Relaxed structures from a DFT study of C on O's site next to Sr on Hf's site in HfZrO4 (Pc)

They can include metastable forms and reference structures, such as a clean host or a free molecule. Learned potentials proposed many of the starting structures, and made any amorphous part.

A periodic cell (CHf23O95SrZr24), relaxed in HSE06:
144
Lattice="-5.2703 -10.0914 5.0721 -5.2277 5.0457 -10.1443 5.2845 -5.0457 -10.1443" pbc="T T T"
Zr -0.116 -1.181 -17.768
O -1.482 -4.992 -16.52
O -1.371 0.339 -16.482
O -0.769 -1.973 -16.084
Hf -2.392 -1.131 -15.254
Hf -2.421 -6.247 -15.177
Sr 0.143 -3.78 -15.099
O -1.23 0.251 -13.961
O -3.836 -5.238 -13.946
O -3.806 -0.189 -13.95
O -1.307 -5.009 -13.796
O -1.69 -2.263 -13.505
O -4.53 -7.911 -13.406
O -1.878 -7.329 -13.426
O -4.458 -2.848 -13.402
Zr -2.765 -8.933 -12.678
Zr -0.153 -6.301 -12.65
Zr -5.373 -6.214 -12.676
Zr 2.6 -4.272 -12.7
Zr -2.734 -3.89 -12.677
Zr -2.769 1.199 -12.69
C 1.547 -2.451 -12.59
Zr -0.198 -1.038 -12.616
O -4.012 -10.243 -11.416
O -1.381 -9.89 -11.396
O 1.252 -5.268 -11.364
O -3.991 -5.223 -11.406
O -3.995 -0.188 -11.42
O -1.396 0.215 -11.377
O -1.375 -4.87 -11.341
O 3.941 -4.929 -11.334
O 1.91 -2.726 -11.181
O -3.335 -7.89 -10.867
O -5.942 -7.174 -10.854
O -3.303 -2.854 -10.861
O -5.939 -2.19 -10.871
O -0.697 -2.201 -10.887
O -3.34 2.209 -10.912
O -0.704 -7.26 -10.824
Hf -2.488 -11.214 -10.188
Hf -5.082 -8.884 -10.163
Hf 0.197 -8.954 -10.113
Hf 2.835 -6.287 -10.096
Hf -2.439 -6.234 -10.12
Hf -5.043 -3.857 -10.134
Hf 0.147 -3.906 -10.149
Hf -2.43 -1.183 -10.113
Hf -5.043 1.147 -10.136
O -3.875 -10.24 -8.899
O -3.8 -5.22 -8.869
O 1.443 -5.216 -8.882
O -6.429 -4.852 -8.88
O -1.168 -4.868 -8.856
O 4.061 -4.863 -8.87
O -3.806 -0.171 -8.91
O -1.153 0.149 -8.872
O -6.426 0.171 -8.873
O -1.203 -10.012 -8.841
O 0.773 -2.811 -8.476
O 3.336 -7.252 -8.36
O -4.522 2.188 -8.374
O -4.55 -7.896 -8.333
O 0.698 -7.94 -8.322
O -7.182 -7.197 -8.338
O -1.914 -7.235 -8.319
O -4.532 -2.864 -8.319
O -7.185 -2.202 -8.345
O -1.892 -2.192 -8.329
O -2.417 -12.319 -8.189
Zr -2.81 -8.894 -7.588
Zr 2.495 -8.933 -7.584
Zr -5.407 -6.209 -7.609
Zr -0.132 -6.244 -7.6
Zr -8.032 -3.862 -7.597
Zr -2.774 -3.861 -7.584
Zr 2.493 -3.843 -7.622
Zr -5.387 -1.174 -7.553
Zr -0.109 -1.174 -7.608
Zr -2.774 1.173 -7.582
Zr -0.119 -11.252 -7.523
O 1.248 -5.223 -6.351
O -3.877 -0.326 -6.408
O 1.174 -10.257 -6.314
O -4.044 -10.179 -6.275
O -1.419 -9.882 -6.314
O -9.272 -5.233 -6.327
O -4.032 -5.24 -6.329
O -6.666 -4.853 -6.329
O -1.383 -4.869 -6.338
O -1.33 0.211 -6.333
O -3.233 2.294 -5.924
O -0.747 -12.279 -5.781
O -3.331 -7.868 -5.776
O 1.931 -7.902 -5.786
O -5.963 -7.223 -5.813
O -0.692 -7.213 -5.783
O -8.628 -2.842 -5.817
O 1.894 -2.821 -5.837
O -5.949 -2.216 -5.763
O -0.711 -2.218 -5.84
O -3.308 -2.937 -5.733
Hf 0.19 -13.963 -5.059
Hf -7.692 -6.233 -5.066
Hf -2.439 -6.199 -5.064
Hf 0.187 -3.887 -5.092
Hf -2.438 -1.211 -5.129
Hf -2.435 -11.182 -5.045
Hf -5.078 -8.857 -5.013
Hf 0.197 -8.874 -5.045
Hf -5.078 -3.897 -5.043
O -3.798 -10.232 -3.777
O -1.196 -9.887 -3.8
O -3.819 -5.263 -3.785
O -9.065 -5.21 -3.823
O -6.446 -4.908 -3.795
O -1.193 -4.851 -3.808
O -3.823 -0.388 -3.752
O -1.144 0.102 -3.838
O -1.915 -12.256 -3.307
O -7.125 -7.264 -3.308
O -1.892 -7.222 -3.27
O 0.72 -2.877 -3.312
O -4.536 -7.907 -3.211
O -4.572 -2.951 -3.208
O -1.907 -2.184 -3.218
Zr -2.758 -8.884 -2.503
Zr -5.411 -6.229 -2.498
Zr -0.145 -6.213 -2.534
Zr -2.781 -3.87 -2.523
Zr -0.096 -1.243 -2.506
O -4.01 -10.277 -1.257
O -1.391 -9.884 -1.26
O -1.399 -4.874 -1.262
O -4.029 -5.249 -1.233
O -3.341 -7.905 -0.692
O -3.366 -2.89 -0.695
O -0.722 -2.231 -0.721
O -5.966 -7.189 -0.622
Hf -2.455 -11.247 -0.002
Hf -5.077 -8.911 -0.012
Hf -2.439 -6.219 0.02
O -3.823 -10.246 1.271
O -3.833 -5.245 1.297
O -4.701 -7.922 1.849

A periodic cell (CHf23O95SrZr24, charge -1, net moment 1 μB), relaxed in HSE06:
144
Lattice="-5.2703 -10.0914 5.0721 -5.2277 5.0457 -10.1443 5.2845 -5.0457 -10.1443" pbc="T T T"
Zr -0.094 -1.155 -17.717
O -1.494 0.065 -16.585
O -1.345 -4.851 -16.488
O -0.674 -2.188 -15.918
Hf -2.372 -6.215 -15.232
Hf 0.219 -3.86 -15.206
Hf -2.436 -1.177 -15.214
O -3.748 -5.19 -14.009
O -1.149 -4.873 -13.957
O -3.883 -0.189 -13.95
O -1.33 0.109 -13.864
O -1.848 -7.233 -13.46
O -4.516 -7.954 -13.426
O -4.528 -2.874 -13.43
O 0.717 -2.882 -13.384
O -1.892 -2.215 -13.416
Zr -5.302 -6.2 -12.874
Zr -2.743 -8.923 -12.67
Zr -0.11 -6.23 -12.684
Zr -2.738 -3.86 -12.675
Zr 2.487 -3.845 -12.689
Zr -0.13 -1.149 -12.696
Zr -2.769 1.082 -12.646
O -3.891 -10.373 -11.475
O -3.971 -5.177 -11.458
O -1.328 -9.869 -11.398
O 1.269 -5.228 -11.418
O -6.556 -5.061 -11.372
O 3.881 -4.858 -11.419
O -1.347 -4.842 -11.42
O -4.022 -0.195 -11.397
O -1.375 0.197 -11.358
O -3.197 -7.785 -11.015
C -6.207 -6.385 -10.918
O 1.945 -2.862 -10.857
O -5.982 -2.278 -10.882
O -0.695 -2.185 -10.859
O -3.33 2.177 -10.861
O -0.617 -7.184 -10.844
O -3.329 -2.844 -10.844
Sr -5.224 -8.67 -10.176
Hf -2.403 -6.203 -10.172
Hf 2.834 -6.232 -10.152
Hf 0.204 -3.867 -10.164
Hf -2.473 -11.211 -10.139
Hf 0.203 -8.913 -10.148
Hf -5.042 -3.919 -10.107
Hf -2.412 -1.189 -10.114
Hf -5.051 1.182 -10.113
O -1.189 -9.896 -8.89
O 1.436 -5.251 -8.906
O -3.822 -5.236 -8.881
O 4.079 -4.881 -8.916
O -1.182 -4.832 -8.874
O -3.8 -0.178 -8.869
O -6.423 0.168 -8.885
O -3.801 -10.309 -8.799
O -6.541 -4.789 -8.822
O -1.17 0.182 -8.849
O 3.365 -7.255 -8.389
O -1.907 -7.222 -8.362
O -1.906 -12.268 -8.321
O 0.72 -7.921 -8.329
O -4.537 -2.878 -8.332
O 0.712 -2.871 -8.349
O -1.916 -2.169 -8.312
O -7.172 -2.124 -8.309
O -4.538 2.17 -8.314
O -7.13 -7.283 -8.213
O -4.493 -7.848 -8.019
Zr 2.48 -3.889 -7.674
Zr -0.157 -11.241 -7.611
Zr -2.805 -8.903 -7.587
Zr 2.499 -8.906 -7.619
Zr -5.422 -6.18 -7.564
Zr -0.163 -6.242 -7.633
Zr -2.768 -3.867 -7.599
Zr -8.019 -3.806 -7.576
Zr -5.378 -1.174 -7.606
Zr -0.132 -1.181 -7.591
Zr -2.766 1.191 -7.575
O 1.24 -10.271 -6.359
O 1.173 -5.261 -6.354
O -4.036 -10.287 -6.282
O -1.393 -9.898 -6.338
O -9.278 -5.236 -6.322
O -4.02 -5.227 -6.314
O -1.42 -4.87 -6.33
O -6.664 -4.843 -6.289
O -4.018 -0.193 -6.327
O -1.399 0.178 -6.319
O -0.692 -12.254 -5.778
O 1.922 -7.907 -5.816
O -0.715 -7.222 -5.796
O 1.947 -2.967 -5.843
O -3.331 -2.863 -5.788
O -8.588 -2.842 -5.779
O -5.943 -2.196 -5.817
O -0.698 -2.205 -5.804
O -5.938 -7.189 -5.686
O -3.311 2.155 -5.74
O -3.283 -7.956 -5.649
Hf 0.188 -13.971 -5.082
Hf -2.448 -11.256 -5.077
Hf 0.19 -8.897 -5.113
Hf -7.71 -6.226 -5.054
Hf -5.074 -3.874 -5.051
Hf 0.152 -3.93 -5.112
Hf -2.443 -1.18 -5.071
Hf -5.067 -8.903 -5.047
Hf -2.455 -6.237 -5.049
O -3.818 -10.293 -3.751
O -1.218 -9.856 -3.83
O -9.09 -5.227 -3.834
O -3.831 -5.243 -3.794
O -6.449 -4.872 -3.788
O -1.203 -4.86 -3.789
O -3.824 -0.201 -3.806
O -1.233 0.193 -3.806
O 0.866 -2.692 -3.468
O -1.885 -12.293 -3.312
O -4.524 -2.88 -3.259
O -1.887 -2.201 -3.275
O -4.546 -7.954 -3.185
O -7.188 -7.22 -3.235
O -1.945 -7.218 -3.216
Zr -2.816 -8.92 -2.498
Zr -0.174 -6.27 -2.521
Zr -5.422 -6.222 -2.52
Zr -2.776 -3.883 -2.522
Zr -0.194 -1.146 -2.519
O -4.018 -5.25 -1.26
O -4.07 -10.292 -1.191
O -1.4 -4.891 -1.248
O -0.716 -2.213 -0.767
O -3.343 -7.934 -0.699
O -5.992 -7.206 -0.72
O -3.328 -2.874 -0.733
Hf -5.125 -8.87 0.016
Hf -2.459 -6.228 0.01
Hf -2.84 -11.474 0.333
O -3.828 -5.202 1.246
O -3.961 -10.15 1.371
O -4.56 -7.842 1.794

A periodic cell (CHf23O95SrZr24, charge -2), relaxed in HSE06:
144
Lattice="-5.2703 -10.0914 5.0721 -5.2277 5.0457 -10.1443 5.2845 -5.0457 -10.1443" pbc="T T T"
Zr -0.112 -1.196 -17.751
O -1.379 -4.861 -16.466
O -1.372 0.126 -16.492
O -0.67 -2.2 -15.931
Hf -2.432 -6.218 -15.181
Hf 0.2 -3.878 -15.198
Hf -2.426 -1.182 -15.205
O -3.821 -5.205 -13.968
O -3.772 -0.136 -13.957
O -1.193 0.249 -13.953
O -1.185 -4.851 -13.931
O -4.514 -2.837 -13.462
O -4.518 -7.922 -13.398
O -1.915 -7.204 -13.364
O 0.729 -2.875 -13.395
O -1.869 -2.163 -13.423
Zr -5.376 -6.22 -12.661
Zr -0.144 -6.203 -12.653
Zr 2.49 -3.859 -12.674
Zr -0.138 -1.165 -12.693
Zr -2.774 1.259 -12.664
Zr -2.748 -8.904 -12.648
Zr -2.792 -3.855 -12.636
O -3.893 -5.376 -11.455
O -4.007 -10.296 -11.416
O -1.376 -9.904 -11.379
O 1.261 -5.229 -11.398
O -1.342 -4.813 -11.379
O 3.89 -4.841 -11.407
O -3.991 -0.094 -11.447
O -1.373 0.214 -11.425
O -6.012 -7.335 -10.96
O -3.267 -2.757 -10.98
O -6.023 -2.003 -10.988
O 1.952 -2.865 -10.864
O -3.3 -7.951 -10.81
O -0.694 -7.219 -10.847
O -0.636 -2.137 -10.847
O -3.316 2.214 -10.842
Hf -5.062 -8.922 -10.171
Hf -2.431 -1.165 -10.18
Hf -2.43 -11.278 -10.145
Hf 0.197 -8.906 -10.136
Hf -2.438 -6.194 -10.13
Hf 2.845 -6.214 -10.145
Hf 0.207 -3.859 -10.137
Hf -5.074 1.181 -10.141
Sr -5.226 -3.914 -9.962
O -3.823 -10.32 -8.89
O -1.177 -9.929 -8.882
O 1.476 -5.224 -8.879
O -1.129 -4.879 -8.866
O 4.096 -4.875 -8.879
O -3.828 -0.207 -8.894
O -6.46 0.153 -8.871
O -1.193 0.201 -8.879
C -6.673 -5.537 -8.657
O -3.659 -5.298 -8.702
O -7.075 -2.335 -8.424
O -1.901 -2.181 -8.378
O -1.911 -12.264 -8.325
O -4.549 -7.991 -8.35
O 0.73 -7.93 -8.336
O -1.878 -7.273 -8.333
O 3.353 -7.234 -8.341
O 0.725 -2.875 -8.32
O -4.55 2.148 -8.315
O -7.2 -6.928 -8.226
O -4.464 -2.861 -7.933
Zr -0.122 -11.29 -7.617
Zr -2.758 -8.942 -7.634
Zr 2.489 -8.92 -7.609
Zr -0.135 -6.247 -7.61
Zr -8.031 -3.972 -7.614
Zr 2.51 -3.879 -7.609
Zr -5.41 -1.193 -7.552
Zr -0.175 -1.196 -7.631
Zr -2.781 1.171 -7.609
Zr -2.73 -3.848 -7.532
Zr -5.169 -6.311 -7.428
O -1.389 -9.91 -6.352
O -4.003 -10.279 -6.349
O 1.236 -10.286 -6.34
O 1.231 -5.284 -6.336
O -9.262 -5.234 -6.336
O -1.35 -4.874 -6.311
O -4.017 -0.189 -6.321
O -1.412 0.181 -6.34
O -3.948 -5.19 -6.202
O -6.604 -4.802 -6.192
O -3.375 -7.86 -5.856
O -0.686 -12.279 -5.801
O 1.929 -7.91 -5.81
O -0.719 -7.246 -5.801
O 1.909 -2.969 -5.794
O -8.573 -2.859 -5.757
O -0.701 -2.191 -5.803
O -3.334 2.17 -5.775
O -5.973 -7.261 -5.69
O -5.944 -2.121 -5.689
O -3.258 -2.893 -5.596
Hf 0.21 -13.949 -5.061
Hf -2.424 -11.273 -5.084
Hf -5.061 -8.95 -5.068
Hf 0.188 -8.922 -5.084
Hf 0.185 -3.904 -5.078
Hf -7.67 -6.194 -5.038
Hf -2.427 -6.216 -5.049
Hf -5.07 -3.834 -5.021
Hf -2.444 -1.157 -5.045
O -3.825 -10.284 -3.83
O -1.194 -9.913 -3.842
O -9.072 -5.226 -3.799
O -1.203 -4.857 -3.793
O -3.85 -0.191 -3.793
O -1.253 0.22 -3.806
O -3.828 -5.241 -3.744
O -6.44 -4.856 -3.731
O -1.928 -12.298 -3.313
O -4.565 -7.924 -3.271
O -1.927 -7.239 -3.306
O 0.712 -2.853 -3.263
O -7.202 -7.206 -3.208
O -4.582 -2.87 -3.18
O -1.919 -2.137 -3.212
Zr -2.794 -8.905 -2.562
Zr -5.402 -6.23 -2.512
Zr -0.156 -6.225 -2.522
Zr -2.795 -3.844 -2.526
Zr -0.173 -1.154 -2.54
O -1.539 -10.029 -1.384
O -4.105 -10.261 -1.311
O -1.419 -4.728 -1.25
O -4.031 -5.228 -1.234
O -3.355 -7.921 -0.735
O -5.977 -7.223 -0.704
O -3.351 -2.845 -0.694
O -0.689 -2.144 -0.684
Hf -2.572 -11.273 -0.153
Hf -5.105 -8.92 -0.005
Hf -2.442 -6.214 -0.02
O -3.988 -10.316 1.208
O -3.839 -5.243 1.285
O -4.552 -7.928 1.799

A periodic cell (CHf23O95SrZr24), relaxed in DD-r2SCAN (20.5% exact exchange):
144
Lattice="-5.2573 -10.0683 5.0593 -5.2122 5.0342 -10.1186 5.2723 -5.0342 -10.1186" pbc="T T T"
Zr -0.116 -1.174 -17.727
O -1.474 -4.977 -16.48
O -1.359 0.344 -16.446
O -0.76 -1.958 -16.035
Hf -2.387 -1.127 -15.218
Hf -2.416 -6.229 -15.142
Sr 0.143 -3.771 -15.065
O -3.833 -5.233 -13.916
O -3.802 -0.197 -13.918
O -1.233 0.257 -13.931
O -1.307 -4.993 -13.767
O -1.689 -2.252 -13.468
O -4.528 -7.904 -13.362
O -1.883 -7.3 -13.381
O -4.455 -2.851 -13.361
Zr 2.598 -4.262 -12.673
Zr -2.761 1.196 -12.658
Zr -2.757 -8.915 -12.647
Zr -0.153 -6.285 -12.621
Zr -5.359 -6.199 -12.645
Zr -2.727 -3.88 -12.647
C 1.549 -2.444 -12.555
Zr -0.194 -1.03 -12.588
O -3.994 -10.223 -11.389
O -1.37 -9.865 -11.368
O -3.974 -5.214 -11.377
O -3.976 -0.19 -11.391
O 1.257 -5.257 -11.338
O -1.364 -4.855 -11.317
O 3.94 -4.913 -11.311
O -1.385 0.22 -11.35
O 1.904 -2.723 -11.14
O -0.694 -2.191 -10.854
O -3.329 2.201 -10.872
O -3.322 -7.876 -10.827
O -5.922 -7.153 -10.813
O -0.698 -7.238 -10.784
O -3.293 -2.85 -10.823
O -5.921 -2.18 -10.833
Hf -2.48 -11.187 -10.161
Hf -5.068 -8.865 -10.14
Hf 0.195 -8.935 -10.09
Hf 2.826 -6.269 -10.074
Hf -2.434 -6.216 -10.097
Hf 0.148 -3.896 -10.126
Hf -5.032 -3.85 -10.109
Hf -2.426 -1.176 -10.09
Hf -5.032 1.144 -10.111
O -3.871 -10.223 -8.881
O -3.799 -5.213 -8.852
O 1.429 -5.21 -8.864
O -6.42 -4.833 -8.861
O 4.04 -4.842 -8.856
O -3.807 -0.18 -8.889
O -6.42 0.181 -8.855
O -1.16 0.158 -8.854
O -1.21 -9.973 -8.821
O -1.174 -4.846 -8.839
O 0.764 -2.812 -8.448
O -4.547 -7.889 -8.302
O 0.686 -7.932 -8.292
O -7.172 -7.169 -8.307
O -1.919 -7.203 -8.289
O 3.314 -7.221 -8.329
O -4.528 -2.868 -8.288
O -7.172 -2.185 -8.316
O -1.894 -2.175 -8.301
O -4.521 2.172 -8.34
O -2.39 -12.275 -8.154
Zr -2.8 -8.872 -7.57
Zr 2.485 -8.913 -7.568
Zr -5.392 -6.192 -7.592
Zr -0.133 -6.227 -7.584
Zr -8.01 -3.853 -7.58
Zr -2.766 -3.853 -7.568
Zr 2.485 -3.835 -7.606
Zr -0.11 -1.167 -7.59
Zr -2.768 1.169 -7.564
Zr -0.128 -11.23 -7.51
Zr -5.375 -1.169 -7.537
O -3.862 -0.329 -6.391
O -4.029 -10.156 -6.259
O 1.172 -10.24 -6.302
O -1.412 -9.856 -6.297
O -9.239 -5.224 -6.311
O -4.014 -5.231 -6.315
O 1.251 -5.213 -6.337
O -1.373 -4.855 -6.324
O -6.641 -4.837 -6.314
O -1.32 0.214 -6.32
O -3.213 2.281 -5.892
O -0.746 -12.247 -5.753
O 1.928 -7.888 -5.761
O -5.945 -7.201 -5.786
O -0.689 -7.193 -5.759
O -8.603 -2.839 -5.791
O 1.891 -2.819 -5.81
O -0.707 -2.21 -5.816
O -3.32 -7.853 -5.748
O -3.295 -2.935 -5.705
O -5.931 -2.206 -5.737
Hf -7.673 -6.215 -5.055
Hf -2.435 -6.182 -5.054
Hf 0.186 -3.88 -5.081
Hf -2.432 -1.207 -5.116
Hf 0.188 -13.932 -5.048
Hf -2.433 -11.154 -5.033
Hf 0.193 -8.859 -5.037
Hf -5.067 -8.838 -5.002
Hf -5.067 -3.889 -5.033
O -3.798 -10.214 -3.771
O -1.202 -9.856 -3.794
O -3.819 -5.258 -3.78
O -9.052 -5.206 -3.817
O -6.439 -4.887 -3.79
O -1.199 -4.832 -3.803
O -1.144 0.104 -3.837
O -3.818 -0.389 -3.746
O -1.921 -12.215 -3.288
O -7.117 -7.234 -3.289
O -1.898 -7.193 -3.252
O 0.708 -2.882 -3.294
O -4.536 -7.9 -3.192
O -4.569 -2.953 -3.192
O -1.91 -2.166 -3.197
Zr -2.751 -8.864 -2.498
Zr -5.397 -6.211 -2.494
Zr -0.146 -6.198 -2.53
Zr -2.774 -3.863 -2.519
Zr -0.093 -1.237 -2.502
O -3.994 -10.256 -1.254
O -1.381 -9.858 -1.258
O -1.389 -4.857 -1.259
O -4.011 -5.239 -1.232
O -3.329 -7.891 -0.677
O -3.356 -2.886 -0.682
O -0.718 -2.219 -0.704
O -5.944 -7.164 -0.603
Hf -2.451 -11.219 -0.003
Hf -5.065 -8.892 -0.013
Hf -2.436 -6.201 0.017
O -3.821 -10.231 1.265
O -3.837 -5.242 1.288
O -4.694 -7.919 1.857

A periodic cell (CHf23O95SrZr24, charge -1, net moment 1 μB), relaxed in DD-r2SCAN (20.5% exact exchange):
144
Lattice="-5.2573 -10.0683 5.0593 -5.2122 5.0342 -10.1186 5.2723 -5.0342 -10.1186" pbc="T T T"
Zr -0.092 -1.152 -17.674
O -1.484 0.064 -16.543
O -1.331 -4.835 -16.445
O -0.666 -2.178 -15.863
Hf -2.364 -6.197 -15.194
Hf 0.221 -3.851 -15.166
Hf -2.429 -1.169 -15.174
O -3.743 -5.184 -13.976
O -1.152 -4.853 -13.923
O -3.876 -0.193 -13.917
O -1.332 0.118 -13.832
O -4.513 -7.949 -13.378
O -1.851 -7.204 -13.415
O -4.52 -2.875 -13.388
O -1.894 -2.196 -13.369
O 0.709 -2.884 -13.337
Zr -5.286 -6.188 -12.842
Zr -0.108 -6.213 -12.651
Zr 2.483 -3.836 -12.656
Zr -0.128 -1.141 -12.664
Zr -2.733 -8.903 -12.639
Zr -2.728 -3.85 -12.644
Zr -2.762 1.089 -12.616
O -3.871 -10.355 -11.447
O -1.315 -9.841 -11.37
O -3.957 -5.161 -11.43
O 1.275 -5.217 -11.388
O -1.337 -4.826 -11.39
O 3.88 -4.84 -11.389
O -4.004 -0.196 -11.367
O -6.548 -5.068 -11.329
O -1.363 0.203 -11.33
O -3.178 -7.77 -10.975
C -6.152 -6.385 -10.871
O -0.609 -7.16 -10.799
O 1.945 -2.858 -10.814
O -3.317 -2.838 -10.802
O -5.965 -2.273 -10.847
O -0.689 -2.174 -10.817
O -3.318 2.17 -10.818
Sr -5.2 -8.663 -10.152
Hf -2.462 -11.184 -10.112
Hf 0.203 -8.893 -10.121
Hf -2.397 -6.184 -10.145
Hf 2.827 -6.213 -10.128
Hf -5.029 -3.909 -10.08
Hf 0.203 -3.858 -10.137
Hf -2.406 -1.179 -10.091
Hf -5.039 1.178 -10.087
O -1.191 -9.865 -8.867
O -3.819 -5.232 -8.861
O 1.425 -5.246 -8.885
O 4.061 -4.861 -8.896
O -1.186 -4.812 -8.854
O -6.413 0.175 -8.865
O -3.794 -10.291 -8.781
O -6.526 -4.767 -8.804
O -3.797 -0.184 -8.85
O -1.174 0.192 -8.831
O 3.35 -7.228 -8.359
O -1.905 -12.228 -8.286
O 0.71 -7.913 -8.295
O -1.911 -7.193 -8.328
O -4.532 -2.881 -8.302
O 0.702 -2.874 -8.316
O -1.92 -2.151 -8.281
O -7.16 -2.107 -8.278
O -4.535 2.153 -8.28
O -7.127 -7.242 -8.18
O -4.496 -7.849 -7.981
Zr 2.475 -3.881 -7.654
Zr -0.153 -11.212 -7.59
Zr -2.793 -8.884 -7.566
Zr 2.495 -8.886 -7.599
Zr -0.161 -6.223 -7.613
Zr -2.758 -3.858 -7.58
Zr -7.998 -3.797 -7.556
Zr -5.362 -1.169 -7.586
Zr -0.133 -1.176 -7.574
Zr -2.757 1.188 -7.557
Zr -5.407 -6.166 -7.546
O -4.016 -10.267 -6.266
O 1.247 -10.25 -6.341
O -1.381 -9.87 -6.317
O -9.245 -5.226 -6.306
O -4.001 -5.218 -6.299
O 1.177 -5.246 -6.336
O -1.409 -4.854 -6.314
O -6.638 -4.828 -6.274
O -3.999 -0.195 -6.31
O -1.388 0.184 -6.302
O 1.92 -7.89 -5.79
O -0.708 -7.2 -5.767
O 1.952 -2.956 -5.815
O -3.32 -2.859 -5.76
O -5.924 -2.186 -5.79
O -0.694 -2.195 -5.779
O -0.684 -12.218 -5.743
O -5.918 -7.166 -5.656
O -8.562 -2.839 -5.748
O -3.297 2.146 -5.709
O -3.269 -7.94 -5.622
Hf 0.187 -13.94 -5.069
Hf -2.443 -11.227 -5.061
Hf 0.19 -8.876 -5.098
Hf 0.154 -3.917 -5.097
Hf -2.437 -1.173 -5.058
Hf -5.053 -8.882 -5.037
Hf -7.69 -6.208 -5.042
Hf -2.449 -6.218 -5.037
Hf -5.061 -3.867 -5.039
O -1.221 -9.822 -3.815
O -9.075 -5.223 -3.827
O -3.828 -5.235 -3.787
O -6.439 -4.852 -3.782
O -1.206 -4.839 -3.783
O -3.82 -0.206 -3.799
O -1.234 0.198 -3.798
O -3.815 -10.273 -3.745
O 0.851 -2.698 -3.447
O -1.89 -12.251 -3.29
O -1.893 -2.183 -3.256
O -4.541 -7.945 -3.167
O -7.177 -7.191 -3.216
O -1.949 -7.189 -3.199
O -4.523 -2.883 -3.24
Zr -2.805 -8.901 -2.489
Zr -0.173 -6.251 -2.517
Zr -5.406 -6.205 -2.515
Zr -2.768 -3.873 -2.515
Zr -0.189 -1.145 -2.513
O -4 -5.241 -1.256
O -4.056 -10.27 -1.188
O -1.389 -4.876 -1.243
O -0.713 -2.202 -0.753
O -3.33 -7.921 -0.682
O -5.971 -7.184 -0.704
O -3.317 -2.871 -0.717
Hf -5.113 -8.851 0.018
Hf -2.454 -6.211 0.01
Hf -2.814 -11.426 0.311
O -3.827 -5.197 1.241
O -3.95 -10.131 1.363
O -4.559 -7.834 1.804
